Calculated properties

compound, space group, case, functional, remark, result
Ru2AgNi, P4mm, -, DFT-PBEsol, -, elastic Debye temperature θD 416.6 K
Ba2YAg5S6, C2/m, "+1% biaxial strain in the (010) plane, other dimensions held", DFT-PBEsol, without LO-TO splitting, maximum zone-center phonon frequency (no LO-TO splitting) 321 cm-1
SrCa2As2, P-3m1, -, DFT-HSE06, -, computed minimum direct energy gap 2.408 eV
Cu2CoCrO4, C2/m, +1.2% biaxial strain in the (001) plane, HISS, -, maximum local spin moment 2.606 μB; energy difference ΔE with respect to the unstrained lattice 3.024 meV/atom; mean in-plane stress (negative in compression) 3.917 GPa
Zr2GeTiO8, I-4, -, DD-RSH-CAM, -, computed energy gap 6.20 eV
TlSbTeO6, P312, "+2% biaxial strain in the (0001) plane, other dimensions held", DFT-PBEsol, without LO-TO splitting, maximum zone-center phonon frequency (no LO-TO splitting) 625 cm-1
NbWRu6Si4, I4/mmm, -1% uniaxial strain along [001], PET-OMAD-S (machine-learned potential), -, wavenumber of the lowest-lying optical phonon at the Brillouin zone centre (negative if imaginary) 66.95 cm-1
ordered In0.25Ga0.5Al0.25P, Cm, -, DFT-r2SCAN, -, low-frequency dielectric constant 11.3
aluminum tantalate, Cmmm, -, MACE-MPA-0 (machine-learned potential), -, formation enthalpy -3.06 eV/atom
Sc7InO12, Pm, -, r2SCAN+D3(BJ)-ATM, doubtful, directionally averaged hole effective mass (harmonic mean) 1.109 m0
Cs3Au3P2, R-3m, -, DFT-r2SCAN, -, wavenumber of the lowest-lying optical phonon at the Brillouin zone centre (negative if imaginary) 34.00 cm-1
ordered Rb2Se0.5S2.5, Cm, -, PET-MAD-S 1.6 (machine-learned potential), -, formation enthalpy -0.99 eV/atom
ordered Rb2S0.5Se0.5, P4/mmm, +1% biaxial strain in the (001) plane, WC, -, wavenumber of the lowest-lying optical phonon at the Brillouin zone centre (negative if imaginary) 46.05 cm-1
Hf4N, Cmmm, -, HISS, -, wavenumber of the lowest-lying optical phonon at the Brillouin zone centre (negative if imaginary) 38.18 cm-1
Ca2PtAu, P4/mmm, -, DFT-HSE06, -, formation enthalpy -0.82 eV/atom
YAgS2, P212121, on the lattice of YAgSe2, PET-OMat-S (machine-learned potential), doubtful; without LO-TO splitting, maximum zone-center phonon frequency (no LO-TO splitting) 316 cm-1